DFT results

tetragonal (P4mm) BaTiO$_3$(001) sandwiched between RuO$_2$-terminated SrRuO$_3$(001) electrodes under short-circuit conditions, 13 cation planes thick, ending in BaO, cubic perovskite SrRuO3 strained to fit the film, abrupt single-domain model, planes counted from the interface that the polarization points away from by r2SCAN+rVV10 (remark: not checked against measurements) → polar cation–anion off-centring along the film normal in cation layer 13 0.08 Å
tetragonal (P4mm) PbTiO$_3$(001) sandwiched between SrO-terminated SrRuO$_3$(001) electrodes under short-circuit conditions, 17 cation planes thick, ending in TiO2, cubic perovskite SrRuO3 strained to fit the film, abrupt single-domain model, with Al in place of all the outermost cations at its top interface, polarized toward the top interface, planes counted from the interface that the polarization points away from by r2SCAN+rVV10 (remark: not checked against measurements) → polar cation–anion off-centring along the film normal in cation layer 13 0.29 Å, polar cation–anion off-centring along the film normal in cation layer 14 0.37 Å, polar cation–anion off-centring along the film normal in cation layer 15 0.29 Å, polar cation–anion off-centring along the film normal in cation layer 16 0.33 Å, polar cation–anion off-centring along the film normal in cation layer 17 0.04 Å
a shorted capacitor of tetragonal (P4mm) PbTiO3 (001) between Pt(001) electrodes, 17 cation planes thick, ending in PbO, fcc Pt strained to fit the film, abrupt single-domain model, with La in place of all the outermost cations at its top interface, polarized away from the top interface, planes counted from the interface that the polarization points away from by r2SCAN+rVV10 (remark: not checked against measurements) → polar cation–anion off-centring along the film normal in cation layer 13 0.41 Å, polar cation–anion off-centring along the film normal in cation layer 14 0.31 Å, polar cation–anion off-centring along the film normal in cation layer 15 0.41 Å, polar cation–anion off-centring along the film normal in cation layer 16 0.31 Å, polar cation–anion off-centring along the film normal in cation layer 17 0.43 Å